{"compound": "clean Si(100)-p(2×2) with buckled dimers", "system": "one impact of a neutral 25 eV Br atom, normal incidence, impact parameters 1.79 Å to top-layer Si and 0.84 Å to Si at depth 1.4 Å, slab at 0 K, depth measured from the topmost host atom, positive inward", "method": "r2SCAN molecular dynamics", "remark": "one trajectory, not a mean", "distance from the projectile to its nearest atom (at 1.1 fs) [Å]": 3.94, "distance from the projectile to its nearest atom (at 9.1 fs) [Å]": 3.39, "distance from the projectile to its nearest atom (at 17 fs) [Å]": 2.85, "distance from the projectile to its nearest atom (at 24.8 fs) [Å]": 2.36, "distance from the projectile to its nearest atom (at 32.6 fs) [Å]": 1.96, "distance from the projectile to its nearest atom (at 38.5 fs) [Å]": 1.87}
{"compound": "bare TiN(100) surface", "system": "one impact of a neutral 15 eV Ar atom, normal incidence, aimed 0.1 Å from the center of the widest gap in the top layer, impact parameters 1.40 and 1.58 Å to two top-layer N atoms, slab temperature 0 K, depth measured from the topmost host atom (negative above it)", "method": "r2SCAN molecular dynamics", "remark": "one trajectory, not a mean", "distance from the projectile to its nearest atom (at 1.3 fs) [Å]": 4.09, "distance from the projectile to its nearest atom (at 8.9 fs) [Å]": 3.48, "distance from the projectile to its nearest atom (at 16.6 fs) [Å]": 2.90, "distance from the projectile to its nearest atom (at 24.4 fs) [Å]": 2.39, "distance from the projectile to its nearest atom (at 33.4 fs) [Å]": 2.07, "distance from the projectile to its nearest atom (at 38.3 fs) [Å]": 1.95}
{"compound": "bare W(110)", "system": "one impact of a neutral 5 eV Cl atom, incident along the normal, on a line that passes 0.87 Å from W at the top and 0.84 Å from W 2.1 Å below the top, slab at 0 K, depths below the host's highest atom, negative above it", "method": "r2SCAN molecular dynamics", "remark": "one trajectory, not a mean", "distance from the projectile to its nearest atom (at 1.3 fs) [Å]": 3.58, "distance from the projectile to its nearest atom (at 11.4 fs) [Å]": 2.97, "distance from the projectile to its nearest atom (at 20.9 fs) [Å]": 2.36, "distance from the projectile to its nearest atom (at 32.9 fs) [Å]": 1.77, "distance from the projectile to its nearest atom (at 34.9 fs) [Å]": 1.76, "distance from the projectile to its nearest atom (at 46.4 fs) [Å]": 2.25}
{"compound": "Si0.5Ge0.5(100)-(2×1), with one Cl on each dimer atom", "system": "one impact of a neutral 35 eV Ar atom, incident along the normal, aimed at a point 0.1 Å from the middle of the widest gap between the top atoms, on a line that passes 1.85 Å from Ge 1.2 Å below the top and 0.23 Å from Ge 2.5 Å below the top, slab at 0 K, depths below the host's highest atom, negative above it", "method": "r2SCAN molecular dynamics", "remark": "one trajectory, not a mean", "distance from the projectile to its nearest atom (at 31.3 fs) [Å]": 2.67, "distance from the projectile to its nearest atom (at 36.4 fs) [Å]": 2.29, "distance from the projectile to its nearest atom (at 48.8 fs) [Å]": 1.46, "distance from the projectile to its nearest atom (at 51.6 fs) [Å]": 1.52, "distance from the projectile to its nearest atom (at 108.8 fs) [Å]": 3.05, "distance from the projectile to its nearest atom (at 180.2 fs) [Å]": 3.18}
{"compound": "α-cristobalite SiO2 (101) with 4.9 Q3 silanols/nm², after 4.9 HCl/nm² was added", "system": "one impact of a neutral 25 eV Ar atom, normal incidence, aimed 0.1 Å from the highest Si atom, on a line passing 1.42 Å from Cl 2.3 Å above the top and 0.07 Å from H 0.8 Å above the top, slab at 0 K, depth measured below the host's highest atom, negative above it", "method": "r2SCAN molecular dynamics", "remark": "one trajectory, not a mean", "distance from the projectile to its nearest atom (at 1.2 fs) [Å]": 3.70, "distance from the projectile to its nearest atom (at 7.1 fs) [Å]": 3.11, "distance from the projectile to its nearest atom (at 13 fs) [Å]": 2.56, "distance from the projectile to its nearest atom (at 19 fs) [Å]": 2.12, "distance from the projectile to its nearest atom (at 24 fs) [Å]": 1.96, "distance from the projectile to its nearest atom (at 26.7 fs) [Å]": 1.99}
{"compound": "clean monoclinic HfO2(-111) surface", "system": "one impact of a neutral 50 eV Xe atom, along the normal, aimed 0.1 Å from the highest Hf atom, closest distance of the line 1.69 Å to O at the top and 0.10 Å to Hf 0.9 Å below the top, with the slab at 0 K, depths taken from the host's highest atom, positive beneath, negative above", "method": "r2SCAN molecular dynamics", "remark": "one trajectory, not a mean", "distance from the projectile to its nearest atom (at 1.3 fs) [Å]": 4.19, "distance from the projectile to its nearest atom (at 8.9 fs) [Å]": 3.61, "distance from the projectile to its nearest atom (at 16.5 fs) [Å]": 3.05, "distance from the projectile to its nearest atom (at 24.1 fs) [Å]": 2.57, "distance from the projectile to its nearest atom (at 31.9 fs) [Å]": 2.15, "distance from the projectile to its nearest atom (at 41.3 fs) [Å]": 1.69}